DFT results

LaYAgZn [P4mm], (110) surface, 10.2 Å film by r²SCAN => average nearest-neighbor distance 3.025 Å, vertical distance between the film's topmost and bottommost nuclei 7.845 Å, min. internuclear distance 2.949 Å
Pb2 Se3 Tl2 [C2/m, #12], (110) facet, 4.1-Å-thick slab by HSE => average nearest-neighbor distance 2.824 Å, vertical distance between the film's topmost and bottommost nuclei 2.343 Å, min. internuclear distance 2.763 Å
Sc2Au3In [P-3m1], (10-10) surface, 12.3 Å film by r²SCAN => average nearest-neighbor distance 2.804 Å, vertical distance between the film's topmost and bottommost nuclei 10.76 Å, min. internuclear distance 2.715 Å
Au4 Bi3 Sn2 [C2/m, #12], (010) facet, 8.4-Å-thick slab by r²SCAN => average nearest-neighbor distance 2.784 Å, vertical distance between the film's topmost and bottommost nuclei 6.797 Å, min. internuclear distance 2.738 Å
Al1 La1 Zn1 [Imm2, #44], (100) facet, 4.6-Å-thick slab by r²SCAN => average nearest-neighbor distance 2.830 Å, vertical distance between the film's topmost and bottommost nuclei 2.623 Å, min. internuclear distance 2.655 Å
rock-salt SrS [Fm-3m], (001) surface, 17.9 Å film by r²SCAN => average nearest-neighbor distance 3.001 Å, vertical distance between the film's topmost and bottommost nuclei 15.13 Å, min. internuclear distance 2.965 Å
CoNi2Te2 [Ibam], (010) surface, 10.4 Å film by r²SCAN => average nearest-neighbor distance 2.482 Å, vertical distance between the film's topmost and bottommost nuclei 8.399 Å, min. internuclear distance 2.461 Å
ZrCoSi3 [Cmmm], (100) surface, 7.6 Å film by r²SCAN => average nearest-neighbor distance 2.336 Å, vertical distance between the film's topmost and bottommost nuclei 6.064 Å, min. internuclear distance 2.152 Å
K1 O6 Ru2 Sc1 [Imm2, #44], (100) facet, 11.3-Å-thick slab by r²SCAN => average nearest-neighbor distance 2.019 Å, vertical distance between the film's topmost and bottommost nuclei 10.77 Å, min. internuclear distance 1.872 Å
C1 Cr1 Mo1 N1 [P-3m1, #164], (11-20) facet, 6.9-Å-thick slab by r²SCAN (remark: doubtful) => average nearest-neighbor distance 2.005 Å, vertical distance between the film's topmost and bottommost nuclei 5.496 Å, min. internuclear distance 1.912 Å
F1 Se2 Sr1 Y1 [P4/nmm, #129], (100) facet, 8.1-Å-thick slab by GGA-PBEsol => average nearest-neighbor distance 2.561 Å, vertical distance between the film's topmost and bottommost nuclei 6.529 Å, min. internuclear distance 2.306 Å
Pd1 Zn3 [I4/mmm, #139], (100) facet, 9.4-Å-thick slab by GGA-PBEsol => average nearest-neighbor distance 2.627 Å, vertical distance between the film's topmost and bottommost nuclei 7.755 Å, min. internuclear distance 2.568 Å
Hf4Ru3Ir, (100) film, about 11 Å thick ({110} on the underlying cubic axes), with Fe for the outermost Ru by GGA-PBEsol => average nearest-neighbor distance 2.680 Å, thickness excluding van der Waals radii 9.131 Å, first-neighbor distance from a substitutional site to the film's host atoms 2.506 Å
BaCaGa [P4/nmm], (101) surface, 4.3 Å film by GGA-PBEsol => average nearest-neighbor distance 3.270 Å, vertical distance between the film's topmost and bottommost nuclei 3.078 Å, min. internuclear distance 3.198 Å
Ge4 Ni3 Pd4 Ti1 [P-42m, #111], (001) facet, 19.2-Å-thick slab by GGA-PBEsol => average nearest-neighbor distance 2.437 Å, vertical distance between the film's topmost and bottommost nuclei 16.84 Å, min. internuclear distance 2.350 Å
PdNiF2 [R-3m], (11-20) surface, 8.6 Å film by GGA-PBEsol => average nearest-neighbor distance 2.073 Å, vertical distance between the film's topmost and bottommost nuclei 7.426 Å, min. internuclear distance 1.862 Å
Co4 Ge6 Hf1 [I-42m, #121], (001) facet, 8.5-Å-thick slab by r²SCAN => average nearest-neighbor distance 2.343 Å, vertical distance between the film's topmost and bottommost nuclei 8.084 Å, min. internuclear distance 2.264 Å
V2Pt3 [I4/mmm], (110) surface, 3.8 Å film by r²SCAN => average nearest-neighbor distance 2.520 Å, vertical distance between the film's topmost and bottommost nuclei 1.910 Å, min. internuclear distance 2.500 Å
Pd5BiSe2 [I4/mmm], sheet, 2 layers by r2SCAN+D3(BJ) => average nearest-neighbor distance 2.570 Å, thickness excluding van der Waals radii 15.38 Å, avg. interlayer spacing 8.692 Å
Bi2 Ni1 Pt1 [P-3m1, #164], (11-20) facet, 4.3-Å-thick slab by r²SCAN => average nearest-neighbor distance 2.599 Å, vertical distance between the film's topmost and bottommost nuclei 2.632 Å, min. internuclear distance 2.577 Å
Cr1 Ir5, (10-10)-oriented slab, approximately 12 Å in thickness, {11-20}-oriented in the parent hexagonal frame, rhodium in place of the outermost iridium by GGA-PBEsol => average nearest-neighbor distance 2.585 Å, thickness excluding van der Waals radii 10.68 Å, first-neighbor distance from a substitutional site to the film's host atoms 2.532 Å
Ga2 Mg1 Y2 [P4/mbm, #127], (100) facet, 7.3-Å-thick slab by r²SCAN => average nearest-neighbor distance 2.839 Å, vertical distance between the film's topmost and bottommost nuclei 6.100 Å, min. internuclear distance 2.637 Å
Mn5 Nb1 V4 [P4/mmm, #123], (101) facet, 11.3-Å-thick slab by r²SCAN => average nearest-neighbor distance 2.383 Å, vertical distance between the film's topmost and bottommost nuclei 10.45 Å, min. internuclear distance 2.216 Å
Au1 S2 Sc1 Se1 Sn1 [Cmcm, #63], (010) facet, 14.0-Å-thick slab by HSE => average nearest-neighbor distance 2.497 Å, vertical distance between the film's topmost and bottommost nuclei 12.51 Å, min. internuclear distance 2.322 Å